Simulation summary

When hydrolytic Si–N scission mediated by aqueous HF in a Si(NH2)2F-NHSiH3 cluster representing silicon nitride (3 further explicit waters, etchant at 1 mol/L, associative path) is calculated with ωB97M-V/C-PCM//B3LYP-D4 (remark: this method missed its lab check), the Gibbs energy at 25 °C of the sixth reaction intermediate (adduct) minus that of the separated reactants is -46.2 kJ/mol, the Gibbs energy of the seventh transition state relative to the separated reactants (Si-N breaks, 25 °C) is -33.5 kJ/mol and the ΔG of the product complex vs. separated reactants (25 °C) is -69.2 kJ/mol.